Q: What does transition-state theory on optB88-vdW//r²SCAN+rVV10 (no better than guessing on published processes) give for the initial uptake of tricarbonyl(1,3-cyclohexadiene)ruthenium with no inhibitor on bare platinum(111) versus amorphous SiO2, OH coverage 4.1 nm⁻² (precursor gas at 10 Pa) (remark: r2SCAN+rVV10 missed its lab check on sticking probabilities; first steps on ideal surfaces, not a film's selectivity; one patch of a glass that a learned potential made; the limits are for a further step that takes 1 s or no time; the slab has a lower form; this approach missed its lab check on selectivity; uptake on Pt(111) may be too high; uptake on SiO2 may be too low)?
A: The lower bound on log10(r_uptake on Pt(111) / r_uptake on SiO2) at 150 °C is 1.5, the lower bound on log10(r_uptake on Pt(111) / r_uptake on SiO2) at 250 °C is 2.3, the lower bound on log10(r_uptake on Pt(111) / r_uptake on SiO2) at 350 °C is 2.8, the log10(uptake rate on Pt(111) / uptake rate on SiO2) at 150 °C, upper limit is 10.0, the log10(uptake rate on Pt(111) / uptake rate on SiO2) at 250 °C, upper limit is 10.7 and the log10(uptake rate on Pt(111) / uptake rate on SiO2) at 350 °C, upper limit is 9.7.